DFT results

MnBi2Te4 in R-3m, Cu replacing Mn (CuMn), substituted fraction x = 1/4; vdW-DF (remark: doubtful: the moment doesn't fit the electron count, so bands are partly filled on this k-mesh); calculated energy separation between the highest filled and lowest empty states 0.000 eV